formula	space group	method	result
TiCr$_{3}$Te$_{6}$	P$\bar{3}$1m, #162	SCAN	D$_{calc}$ 6.29 g/cm3; DOS at E$_{F}$ 0.33 per eV per atom
NbMg$_{2}$N$_{3}$	I4/m, #87	r2SCAN meta-GGA	D$_{calc}$ 3.22 g/cm3; E$_{compound}$ − E$_{competing}$ phases 169 meV atom⁻¹; E$_{coh}$ 5.11 eV/atom
Be$_{2}$Ni	I4/mmm, #139	r2SCAN meta-GGA	D$_{calc}$ 5.01 g/cm3; E$_{coh}$ 4.40 eV/atom; DOS at E$_{F}$ 0.293 per eV per atom
Bi$_{2}$Sn$_{2}$SrAs$_{4}$	P$\bar{3}$m1, #164	DFT (PBEsol)	D$_{calc}$ 7.07 g/cm3; E$_{compound}$ − E$_{competing}$ phases 19 meV atom⁻¹; DOS at E$_{F}$ 0.08 per eV per atom
In$_{3}$LaO$_{6}$	P2$_{1}$/c, #14	r2SCAN meta-GGA	D$_{calc}$ 6.98 g/cm3; E$_{compound}$ − E$_{competing}$ phases 22 meV atom⁻¹; E$_{coh}$ 5.12 eV/atom
Be$_{5}$Mn$_{2}$Nb$_{4}$Si	Amm2, #38	r2SCAN meta-GGA	D$_{calc}$ 6.05 g/cm3; E$_{compound}$ − E$_{competing}$ phases 91 meV atom⁻¹; E$_{coh}$ 4.93 eV/atom; DOS at E$_{F}$ 0.58 per eV per atom
Sc$_{2}$Zn$_{2}$O$_{5}$	Pnma, #62	r2SCAN meta-GGA	D$_{calc}$ 4.59 g/cm3; E$_{compound}$ − E$_{competing}$ phases 63 meV atom⁻¹; E$_{coh}$ 5.61 eV/atom
Pd$_{2}$TaGe$_{3}$	Pmn2$_{1}$, #31	r2SCAN meta-GGA	D$_{calc}$ 10.05 g/cm3; E$_{compound}$ − E$_{competing}$ phases 197 meV atom⁻¹; E$_{coh}$ 4.83 eV/atom; DOS at E$_{F}$ 0.38 per eV per atom
PtBiS$_{3}$	P2$_{1}$/m, #11	r2SCAN+rVV10	D$_{calc}$ 7.48 g/cm3; E$_{compound}$ − E$_{competing}$ phases 62 meV atom⁻¹; E$_{coh}$ 3.98 eV/atom
Ni$_{9}$Ge	P4/mmm, #123	r2SCAN meta-GGA	D$_{calc}$ 9.30 g/cm3; E$_{compound}$ − E$_{competing}$ phases 6 meV atom⁻¹; E$_{coh}$ 4.67 eV/atom; DOS at E$_{F}$ 0.95 per eV per atom
ZnNi$_{4}$Co$_{4}$	I4/mmm, #139	r2SCAN meta-GGA	D$_{calc}$ 9.06 g/cm3; E$_{compound}$ − E$_{competing}$ phases 76 meV atom⁻¹; E$_{coh}$ 4.33 eV/atom; DOS at E$_{F}$ 0.82 per eV per atom
Ga$_{2}$Ru$_{3}$Cr	P$\bar{3}$m1, #164	r2SCAN meta-GGA	D$_{calc}$ 10.17 g/cm3; E$_{compound}$ − E$_{competing}$ phases 2 meV atom⁻¹; E$_{coh}$ 4.93 eV/atom; DOS at E$_{F}$ 0.62 per eV per atom
Ti$_{3}$Fe$_{8}$O$_{16}$	Cc, #9	r2SCAN+U	D$_{calc}$ 4.71 g/cm3
NbRuGaO$_{6}$	P$\bar{1}$, #2	r2SCAN meta-GGA	D$_{calc}$ 6.27 g/cm3; E$_{compound}$ − E$_{competing}$ phases 14 meV atom⁻¹; E$_{coh}$ 5.72 eV/atom; DOS at E$_{F}$ 0.17 per eV per atom
Zr3PtB3	Cmcm	r2SCAN meta-GGA	D$_{calc}$ 8.78 g/cm3; E$_{compound}$ − E$_{competing}$ phases 63 meV atom⁻¹; E$_{coh}$ 6.87 eV/atom; DOS at E$_{F}$ 0.34 per eV per atom
NbBiSe$_{4}$	P2/c, #13	r2SCAN+rVV10	D$_{calc}$ 6.37 g/cm3; E$_{compound}$ − E$_{competing}$ phases 75 meV atom⁻¹; E$_{coh}$ 3.98 eV/atom